Calculated properties

Calculations on interstitially incorporated Ge close to where the HfO₂/SiO₂ stack meets a strained Si₀.₇₅Ge₀.₂₅(001) layer pseudomorphic to Si (1.4 Å into the amorphous SiO2 from interface 4, the lower (001) face of Si0.75Ge0.25 against SiO2, bonded to 3 O at charge +2, bonded to 1 H + 1 O + 2 Si at charge 0) with HSE06 (remark: one site in one model; its depth differs with its charge; this method missed its lab check) yield an a_iso (73Ge, atom with the most spin, q = +1) of 16.4 MHz.